DFT results

At the PBEsol level, rhombohedral Ir2 Ni1 Pt2 (space group R-3m) shows a polycrystalline transverse sound velocity of 2.657 km s⁻¹ and a Debye temperature from elastic constants of 368.1 K.